Compound & Space group & Case & Method & Remark & Result & measured \\
\hline
Ga2SSe & - & neutral Va_Se defect in a sheet, supercell of 48 atoms & DFT (LDA) & - & calculated largest gap near EF 1.520 eV; calculated energy gap between occupied and unoccupied states 1.520 eV & - \\
orthorhombic NiSb2 & Pnnm & (010) surface plane, d_slab = 6.3 Å & DFT (r2SCAN) & - & WF 4.44 eV & - \\
monoclinic GeN4Si2 & Cc & - & DFT (PBE) & - & cell length a 6.577 angstrom; cell parameter along the b axis 9.393 angstrom; unit-cell edge length c 5.721 angstrom; mass density 4.239 g/cm3; mean NN distance 1.762 angstrom; conventional-cell β 125.0 ° & - \\
monoclinic MoSi4W & C2/m & neutral Va_Mo defect, pure-element reservoirs, 36-atom supercell & DFT (PBEsol) & - & E_f 3.87 eV & - \\
cubic CdF6HgRb2 & Fm-3m & - & DFT (PBE) & doubtful & hole conductivity effective mass (directional harmonic mean) 0.949 mₑ & - \\
NaCl-type MgSe & - & (110) surface plane, d_slab = 11.7 Å & hybrid DFT (HSE06) & - & calculated energy band gap 2.05 eV & bulk MgSe (zinc blende, F-43m): band gap = 4.05 eV (300 K) \\
trigonal AsGa3Sb2 & P3m1 & (11-20) surface plane, d_slab = 4.2 Å & DFT (PBEsol) & - & mean NN distance 2.508 angstrom; z_max − z_min of the slab's atomic positions 2.876 angstrom; smallest interatomic separation 2.405 angstrom & - \\
tetragonal Al2CoCu & P4/mmm & (110) surface plane, d_slab = 6.1 Å & DFT (r2SCAN) & doubtful & magnetization M 0.24 μB/atom & - \\
cubic Cl6HfKRb & F-43m & - & DFT (LDA) & - & one-third of the trace of the high-frequency dielectric tensor 2.846; mean long-wavelength refractive index 1.687; birefringence Δn (ne − no) 0.000 & - \\
SSeTi & - & sheet & DFT (PBEsol) & - & WF 5.45 eV & - \\
Bi2Se & P-3m1 & Fe substituting for Bi (site 3 of 4), 4.17% Fe & vdW-DF & - & near-Fermi-level density of states (DOS, window half-width ≈ 0.4 eV) 0.512 states/eV per atom; DOS spin polarization near EF -9.68 %; net μ_spin per cell 2.586 Bohr magnetons; largest atomic spin magnetic moment 2.645 Bohr magnetons & - \\
rhombohedral PbSb2Te4 & R-3m & sheet, number of layers: 1 & DFT (r2SCAN) & - & EA 4.21 eV & - \\
GaAl2N3 & R3 & - & PET-OMAD-S+D3(BJ) (machine-learned potential) & - & ΔEf -1.26 eV per atom & - \\
orthorhombic Ga2InP3 & Imm2 & (100) surface plane, d_slab = 7.9 Å & DFT (PBEsol) & - & calculated smallest direct gap 1.319 eV & - \\
monoclinic Cl6Mg2Zn & C2/m & sheet, number of layers: 1 & r2SCAN+D3(BJ) & - & hole conductivity effective mass (directional harmonic mean) 1.450 mₑ & - \\
rhombohedral Al2Ga2InSb5 & R3m & (11-20) surface plane, d_slab = 6.6 Å & DFT (r2SCAN) & - & surface energy per unit area 0.57 J/m2 & - \\
tetragonal Mg4O5Zn & I4/mmm & (110) surface plane, d_slab = 8.5 Å & DFT (PBEsol) & - & surface energy per unit area 0.96 J/m2 & - \\
Ge2NBr & Pmn21 & - & DFT (LDA) & - & CBM effective mass 0.36 mₑ & - \\
rhombohedral CdPbTe2 & R-3m & neutral Te_Cd defect, supercell of 28 atoms & DFT (PBEsol) & - & near-Fermi-level density of states (DOS, window half-width ≈ 0.4 eV) 0.270 states/eV per atom & - \\
SiC3 & R3m & (11-20) surface, 5.6 Å film & DFT (r2SCAN) & - & calculated energy band gap 0.52 eV & - \\
trigonal Bi2CaMg2 & P-3m1 & (11-20) surface plane, d_slab = 7.2 Å & DFT (LDA) & - & calculated energy band gap 0.37 eV & - \\
monoclinic Pt3S3Se2Te & Cm & Fe_Pt defect (next to 3 S, 1 Se and 2 Te), 1 out of 9 & DFT (r2SCAN) & doubtful: it includes the strain energy of another functional's geometry & substitutional energy 0.74 eV & - \\
rhombohedral Cl2Li5N & R-3m & (11-20) surface plane, d_slab = 7.2 Å & hybrid DFT (HSE06) & - & IP 4.15 eV & - \\
tetragonal Pt2Si & I4/mmm & (100) surface plane, d_slab = 9.8 Å & PET-OMat-S (machine-learned potential) & - & surface energy per unit area 1.45 J/m2 & - \\